Simulation summary

Al1 Co3 Cu3 (Cm); r2SCAN; net magnetization: 0.79 Bohr magnetons per atom
Ti4Ta2C5 (C2/m), (110) surface, 8.8 Å film; AM05 (remark: doubtful: it includes the strain energy of another functional's geometry); surface energy σ: 3.29 J m⁻²